Calculated properties

Task: estimate the r²SCAN+rVV10 result for Pca2_1 Hf<sub>0.5</sub>Zr<sub>0.5</sub>O<sub>2</sub>:(Al,Gd) with 3.12% Al and 3.12% Gd on the cation sublattice and 1.56% charge-compensating V_O on the O sublattice (no applied stress, random alloy modelled by one Hf<sub>15</sub>Zr<sub>15</sub>AlGdO<sub>63</sub> SQS, single-domain, axis convention: 1 the longest axis, 3 parallel to P on the fluorite-referenced branch) (remark: not checked against measurements).
Answer: piezoelectric stress coefficient e<sub>33</sub> -1.52 C m⁻², piezoelectric stress coefficient e<sub>31</sub> -1.61 C m⁻², piezoelectric stress coefficient e<sub>32</sub> -1.58 C m⁻², piezoelectric stress coefficient e<sub>15</sub> -0.18 C m⁻² and piezoelectric stress coefficient e<sub>24</sub> 0.77 C m⁻²

Task: estimate the r²SCAN+rVV10 result for HfO<sub>2</sub> in the polar orthorhombic Pca2_1 structure with Se substituted on 1.56% of the anion sites (zero stress, Hf<sub>32</sub>O<sub>63</sub>Se supercell, single domain, axis 1 ∥ long axis, axis 3 ∥ P (fluorite reference)) (remark: not checked against measurements).
Answer: piezoelectric stress coefficient e<sub>33</sub> -1.45 C m⁻², piezoelectric stress coefficient e<sub>31</sub> -1.57 C m⁻², piezoelectric stress coefficient e<sub>32</sub> -1.49 C m⁻², piezoelectric stress coefficient e<sub>15</sub> -0.24 C m⁻² and piezoelectric stress coefficient e<sub>24</sub> 0.67 C m⁻²